Simulation summary

r2SCAN on HSE06 geometries run on alpha-Al2O3 (space group R-3c), interstitial Rh, charge +1, spin 1, about S6 symmetry, nucleus: Al with 6 O at 1.83 to 2.06 Å, 2.84 Å from the atom with the most spin, mean of 6 alike finished: ²⁷Al quadrupolar coupling constant = 1.96 MHz, integrated spin magnetization in the atom's Voronoi volume = -0.003 electrons
r2SCAN on HSE06 geometries run on wurtzite AlN (space group P63mc), Hf on Al's site next to interstitial H, charge -1, spin 1/2, about C1 symmetry, nucleus: Al with 4 N at 1.87 to 1.90 Å, 5.38 Å from the atom with the most spin finished: ²⁷Al quadrupolar coupling constant = 2.45 MHz, integrated spin magnetization in the atom's Voronoi volume = 0.009 electrons